First-principles data

Calculations on the reaction [C2H3O2]* + RuCp2 → C5H5* + [C2H3O2]Ru(C5H5) (RuCp2 = bis(cyclopentadienyl)ruthenium) at a full inhibitor layer of acetic acid (bound by AcOH + NH2* → C2H3O2* + NH3; 4.3 per nm²) on amorphous Si₃N₄ with 4.3×10¹⁴ cm⁻² NH₂ and 4.3×10¹⁴ cm⁻² NH (slab cell with a surface area of 1.16 nm²) with rev-vdW-DF2//r2SCAN+rVV10 (remark: not checked against measurements; from a constrained structure, not a true saddle; its edge-sharing tetrahedra may be unusually reactive; one patch of a glass that a learned potential made; the slab has a lower form) yield an ETS − E(separated reactants) of 4.16 eV and an activation barrier relative to the adsorbed state of 4.83 eV.
With r2SCAN+rVV10, we obtain for the reaction [C2H5O]* + Hf(OtBu)4 → OtBu* + [C2H5O]Hf(OtBu)3 (Hf(OtBu)4 = tetrakis(tert-butoxo)hafnium) at a full inhibitor layer of ethanol (bound by EtOH + OH* → C2H5O* + H2O; 5.9 per nm²) on amorphous HfO2 with 6.7 OH per nm² (1.19 nm² cell) (remark: not checked against measurements; from a constrained structure, not a true saddle; one patch of a glass that a learned potential made; the constraint may raise the top) an ETS − E(separated reactants) of 1.92 eV.
Calculations on the reaction [C2H5O]* + HfCl4 → Cl* + [C2H5O]HfCl3 at a full inhibitor layer of ethanol (bound by EtOH + OH* → C2H5O* + H2O; 5.4 per nm²) on amorphous Al₂O₃ with 7.2×10¹⁴ OH/cm² (slab cell with a surface area of 1.11 nm²) with r2SCAN+rVV10 (remark: not checked against measurements; from a constrained structure, not a true saddle; one patch of a glass that a learned potential made; the slab has a lower form) yield an ETS − E(separated reactants) of -0.51 eV and an activation barrier relative to the adsorbed state of 0.46 eV.
Calculations on the reaction [O]* + Mo(NMe2)4 → NMe2* + [O]Mo(NMe2)3 (Mo(NMe2)4 = tetrakis(dimethylamido)molybdenum) at a full inhibitor layer of acetic acid (bound by AcOH → C2H3O* + O* + ½ H2; 3.9 per nm²) on bare Mo(110) (1.54 nm² cell) with r2SCAN+rVV10 (remark: not checked against measurements; from a constrained structure, not a true saddle; the true top may be higher) yield an ETS − E(separated reactants) of 0.56 eV.
Calculations on the reaction Hf(NEtMe)4 → Hf(NEtMe)3* + NEtMe* (Hf(NEtMe)4 = tetrakis(ethylmethylamido)hafnium) at a full inhibitor layer of pyridine (bound by pyridine → pyridine*; 2.5 per nm²) on bare ruthenium(0001) (slab cell with a surface area of 1.57 nm²) with optB88-vdW//r2SCAN+rVV10 (remark: not checked against measurements; an unconfirmed saddle; the inhibitors move aside, over an unknown barrier) yield an ETS − E(separated reactants) of 0.07 eV, an activation barrier relative to the adsorbed state of 0.82 eV and a ΔETS, inhibited minus uninhibited surface, each at its best site of 2.39 eV.
Calculations on the reaction O-H* + Ru(EtCp)2 → O-Ru(EtCp)* + EtCpH (Ru(EtCp)2 = bis(ethylcyclopentadienyl)ruthenium) at a full inhibitor layer of (tert-butyl)(dimethylamino)dimethylsilane (bound by SiMe2(tBu)(NMe2) + H* → SiC6H15* + C2H7N; 0.7 per nm²) on methylated amorphous SiO2 (a model of SiOCH), with 2.8 Si-CH3 and 1.4 OH per nm² (1.45 nm² cell) with r2SCAN+rVV10 (remark: not checked against measurements; one patch of a glass that a learned potential made; the slab may have a lower form) yield an ETS − E(separated reactants) of 1.81 eV, an activation barrier relative to the adsorbed state of 2.62 eV, a ΔETS, inhibited minus uninhibited surface, each at its best site of 0.62 eV, an energy of the adsorbed products relative to the separated reactants of 1.00 eV and an E(separated products) − E(separated reactants) of 2.48 eV.
With optB88-vdW//r2SCAN+rVV10, we obtain for the reaction Hf(OtBu)4 → C16H35HfO4* + H* (by C-H scission; Hf(OtBu)4 = tetrakis(tert-butoxo)hafnium) at a full inhibitor layer of aniline (bound by aniline → C6H6N* + ½ H2; 5.4 per nm²), less one molecule per cell, on bare copper(111) (slab cell with a surface area of 1.48 nm²) (remark: not checked against measurements) an ETS − E(separated reactants) of 2.16 eV, an activation barrier relative to the adsorbed state of 3.33 eV, a ΔETS, inhibited minus uninhibited surface, each at its best site of 2.01 eV and an energy of the adsorbed products relative to the separated reactants of 1.73 eV.
With r2SCAN+rVV10, we obtain for the reaction Si-CH3 + H2 → Si-H + CH4 of one molecule with one Si-CH3 bond in amorphous porous organosilicate (SiCOH) with a 2:3 molar ratio of methyl groups to silicon (Si₂₇C₁₈O₄₅H₅₄ structural model) (mean value for 3 representative bonds) (remark: barely checked against measurements; the glass is a bond-switching model; probably about 0.2 eV too low, to judge by coupled cluster on molecules) an energy of the transition state with respect to the separated reactants (free molecule and glass) of 2.96 eV and a barrier to reaction from the molecule's energetically most favourable state beside the bond of 3.03 eV.
Calculations on the reaction RuCp2 → C10H9Ru* + H* (by C-H scission, with the H going to the surface's N; RuCp2 = bis(cyclopentadienyl)ruthenium) at a full inhibitor layer of 3-hexyne (bound by hexyne → C6H9* + ½ H2; 2.8 per nm²) on bare TiN(100) (1.78 nm² cell) with rev-vdW-DF2//r2SCAN+rVV10 (remark: not checked against measurements; a spectator ligand has slipped on or left its metal; an unconfirmed saddle) yield an ETS − E(separated reactants) of 2.78 eV and a ΔETS, inhibited minus uninhibited surface, each at its best site of 2.36 eV.
Calculations on the reaction [C4H12NSi]H* + MoO2Cl2 → [C4H12NSi]MoO2Cl* + HCl at a full inhibitor layer of bis(dimethylamino)dimethylsilane (bound by SiMe2(NMe2)2 + 2 H* → SiC4H13N* + C2H7N; 2.0 per nm²) on amorphous WO₃ with 4.1 OH/nm² (model of the native oxide on W) (slab cell with a surface area of 1.46 nm²) with HSE06-D3(BJ)//r2SCAN+rVV10 (remark: not checked against measurements; from a constrained structure, not a true saddle; one patch of a glass that a learned potential made; other bonds change too; the reference layer relaxed to a lower form) yield an ETS − E(separated reactants) of -0.01 eV and an activation barrier relative to the adsorbed state of 0.89 eV.
With r2SCAN+rVV10, we obtain for the reaction Zr-O + NH3 → Zr-NH2 + H-O of one molecule with one Zr-O bond in amorphous ZrO₂ network (mean value for 2 representative bonds) (remark: barely checked against measurements; a learned potential made the glass; probably about 0.2 eV too low, to judge by coupled cluster on molecules; the search is unsure in glasses with a metal; the molecule may have easier ways to react; at some sites the attacked bond doesn't fully break; at some sites it includes a lasting rearrangement of the glass) an energy of the transition state with respect to the separated reactants (free molecule and glass) of 2.66 eV.
Calculations on the reaction HfCp(NMe2)3 → C11H22HfN3* + H* (by C-H scission; HfCp(NMe2)3 = (cyclopentadienyl)tris(dimethylamido)hafnium) at a full inhibitor layer of butyl(dimethylamino)dimethylsilane (bound by SiMe2(nBu)(NMe2) → SiC8H20N* + ½ H2; 2.0 per nm²), less one molecule per cell, on bare tungsten(110) (slab cell with a surface area of 1.48 nm²) with r2SCAN+rVV10 (remark: not checked against measurements; the top may be a constrained point on the way into the layer) yield an ETS − E(separated reactants) of -0.65 eV and a ΔETS, inhibited minus uninhibited surface, each at its best site of 2.56 eV.
Calculations on the reaction Si-H* + Hf(NMe2)4 → Si-Hf(NMe2)3* + HNMe2 (Hf(NMe2)4 = tetrakis(dimethylamido)hafnium) at a full inhibitor layer of butylphosphonic acid (bound by BuPO3H2 + H* → PC4H10O3* + H2; 5.1 per nm²) on H-capped silicon (100)-(2×1) surface, one H on each atom of the dimers (slab cell with a surface area of 1.18 nm²) with rev-vdW-DF2//r2SCAN+rVV10 (remark: not checked against measurements; a surface atom is drawn up, over an unknown barrier; from a constrained structure, not a true saddle; its electronic state is in doubt; other bonds change too) yield an ETS − E(separated reactants) of 5.53 eV and an activation barrier relative to the adsorbed state of 6.14 eV.
Calculations on the reaction Hf(NMe2)4 → Hf(NMe2)3* + NMe2* (Hf(NMe2)4 = tetrakis(dimethylamido)hafnium) at a full inhibitor layer of trimethoxy(propyl)silane (bound by Si(nPr)(OMe)3 → SiC5H13O2* + CH3O*; 1.3 per nm²) on clean C54-TiSi₂(001) (slab cell with a surface area of 1.57 nm²) with optB88-vdW//r2SCAN+rVV10 (remark: not checked against measurements; from a constrained structure, not a true saddle; the slab has a lower form) yield an ETS − E(separated reactants) of 0.98 eV, an activation barrier relative to the adsorbed state of 2.00 eV and a ΔETS, inhibited minus uninhibited surface, each at its best site of 3.69 eV.
Calculations on the reaction B-N + NH3 → B-NH2 + H-N of one molecule with one B-N bond in sp²-bonded amorphous BN (lowest value found among bonds of this type) with PBE0-D3(BJ) on r2SCAN+rVV10 geometries (remark: barely checked against measurements; the glass is a bond-switching model; probably about 0.2 eV too low, to judge by coupled cluster on molecules) yield an energy of the transition state with respect to the separated reactants (free molecule and glass) of -1.14 eV.
With HSE06-D3(BJ)//r2SCAN+rVV10, we obtain for the reaction O-H* + Mo(NMe2)4 → O-Mo(NMe2)3* + HNMe2 (Mo(NMe2)4 = tetrakis(dimethylamido)molybdenum) on amorphous TiO2 with 4.1 OH per nm² (1.46 nm² cell) (remark: r2SCAN+rVV10 missed its lab check on barriers; a lower path may exist; one patch of a glass that a learned potential made) an ETS − E(separated reactants) of -1.56 eV.
With r2SCAN+rVV10, we obtain for the reaction Zn-O + H2O → Zn-OH + H-O of one molecule with one Zn-O bond in amorphous InGaZnO₄ network (for a single typical 1.89 Å bond, target Zn 4-fold coordinated by O, leaving O attached to 2 Ga and 1 Zn at 114° and 128° to the bond) (remark: barely checked against measurements; a learned potential made the glass; other bonds change too; probably about 0.2 eV too low, to judge by coupled cluster on molecules; the search is unsure in glasses with a metal; the attacked bond doesn't fully break) an energy of the transition state with respect to the separated reactants (free molecule and glass) of 1.10 eV.
Calculations on the reaction MoCl5 → MoCl4* + Cl* at a full inhibitor layer of trimethoxy(propyl)silane (bound by Si(nPr)(OMe)3 → SiC6H15O3* + ½ H2; 1.8 per nm²), less one molecule per cell, on bare Pt(111) (1.67 nm² cell) with rev-vdW-DF2//r2SCAN+rVV10 (remark: not checked against measurements; its electronic state is in doubt) yield an ETS − E(separated reactants) of -2.78 eV, an activation barrier relative to the adsorbed state of 0.22 eV, a ΔETS, inhibited minus uninhibited surface, each at its best site of -0.42 eV and an energy of the adsorbed products relative to the separated reactants of -3.00 eV.
With rev-vdW-DF2//r2SCAN+rVV10, we obtain for the reaction MoOCl4 → MoCl4* + O* on bare Co(0001) (0.84 nm² cell) (remark: r2SCAN+rVV10 missed its lab check on barriers; other bonds change too; the path was followed in a higher electronic state) an ETS − E(separated reactants) of -2.80 eV.
With r2SCAN+rVV10, we obtain for the reaction Si-Si + H2 → Si-H + H-Si of one molecule with one Si-Si bond in hydrogenated amorphous Si network (H₁₂Si₁₀₈) in which 10% of the atoms are H (for a typical Si–Si bond of 2.44 Å, with 4 Si neighbors on the attacked atom and 4 on the leaving atom, whose other bonds make angles of 99°, 107° and 132° with this bond) (remark: barely checked against measurements; a learned potential made the glass; other bonds change too; some cells of the glass have a lower form; probably about 0.2 eV too low, to judge by coupled cluster on molecules; the highest of 4 saddles) an energy of the transition state with respect to the separated reactants (free molecule and glass) of 2.35 eV.
Calculations on the reaction Si-O + NH3 → Si-NH2 + H-O of one molecule with one Si-O bond in organosilicate glass (SiCOH) with one methyl group to each Si (modelled as Si22C22O33H66) (lowest found in a search over such bonds) with r2SCAN on r2SCAN+rVV10 geometries (remark: barely checked against measurements; the glass is a bond-switching model; probably about 0.2 eV too low, to judge by coupled cluster on molecules) yield an energy of the transition state with respect to the separated reactants (free molecule and glass) of 1.12 eV.
With r2SCAN on r2SCAN+rVV10 geometries, we obtain for the reaction Si-OH + NH3 → Si-NH2 + H2O of one molecule with one Si-OH bond in amorphous SiO2 with one OH group to six Si (modelled as Si36O75H6) (at one 1.62 Å bond picked for a low product, with the attacked Si bonded to 4 O, and the leaving O to 1 H and 1 Si at an angle of 114° to the bond) (remark: barely checked against measurements; the glass is a bond-switching model; probably about 0.2 eV too low, to judge by coupled cluster on molecules; the highest of 2 saddles) an energy of the transition state with respect to the separated reactants (free molecule and glass) of 1.39 eV.
With r2SCAN+rVV10, we obtain for the reaction Ca-O + H2O → Ca-OH + H-O of one molecule with one Ca-O bond in amorphous CaMgSi₂O₆ network (lowest value found among bonds of this type) (remark: barely checked against measurements; a learned potential made the glass; probably about 0.2 eV too low, to judge by coupled cluster on molecules; the search is unsure in glasses with a metal; the molecule may have easier ways to react) an energy of the transition state with respect to the separated reactants (free molecule and glass) of -0.56 eV.
Calculations on the reaction Ru(tmm)(CO)3 → Ru(tmm)(CO)2* + CO (Ru(tmm)(CO)3 = tricarbonyl(trimethylenemethane)ruthenium) at a full inhibitor layer of acetic acid (bound by AcOH + OH* → C2H3O2* + H2O; 5.7 per nm²) on OH-terminated wz-CoO(0001), 5.7 bridge-bonded OH per nm², a model for cobalt's native oxide (slab cell with a surface area of 1.40 nm²) with r2SCAN+rVV10 (remark: not checked against measurements; from a constrained structure, not a true saddle) yield an ETS − E(separated reactants) of 4.86 eV, an activation barrier relative to the adsorbed state of 5.28 eV and a ΔETS, inhibited minus uninhibited surface, each at its best site of 4.16 eV.